- Ge-O bond-breaking step in wet etching of SiGe (modeled by the GeH₂(SiH₃)-OH cluster) by liquid water, associative reaction in pure water with 3 more waters included explicitly: ωB97M-V/C-PCM//B3LYP-D4 (remark: this method missed its lab check) Gibbs free energy of activation ΔG‡ at 25 °C for the greatest climb from the reactants or any previously reached minimum 107.6 kJ mol⁻¹, log10 of the Eyring rate constant per bond (s⁻¹) in pure water at 25 °C -6.1
- acid hydrolysis of the Si–O bond in the SiO₂ cluster model Si(OH)₃-OSi(OH)₃ by aqueous H₃O⁺, with 6 extra explicit water molecules and 1 M etchant, via an associative route other than the lowest route identified: ωB97M-V/SMD//B3LYP-D4 (remark: this method missed its lab check; probably too high, as the hydronium must stay beside the bond) Gibbs free energy of activation ΔG‡ at 25 °C for the greatest climb from the reactants or any previously reached minimum 84.7 kJ mol⁻¹
- Si–H bond-breaking reaction of SiH(OH)₂-H with HF in water, 3 additional explicit H₂O, etchant at 1 mol L⁻¹, associative reaction path: LC-ωPBE-D3(BJ)/SMD//B3LYP-D4 (remark: this method missed its lab check) Gibbs free energy of activation ΔG‡ at 25 °C for the greatest climb from the reactants or any previously reached minimum 70.3 kJ mol⁻¹, common logarithm of the transition-state theory (TST) rate per bond per second in 1 molar etchant at 25 °C 0.5
- F⁻-induced Ge–O bond scission in the SiGe model cluster GeH(SiH₃)₂-OH in water, 3 additional explicit H₂O, etchant at 1 mol L⁻¹, associative reaction path: ωB97M-V/C-PCM//B3LYP-D4 (remark: this method missed its lab check; rough, as its top isn't a saddle) Gibbs free energy of activation ΔG‡ at 25 °C for the greatest climb from the reactants or any previously reached minimum 84.3 kJ mol⁻¹, common logarithm of the transition-state theory (TST) rate per bond per second in 1 molar etchant at 25 °C -2.0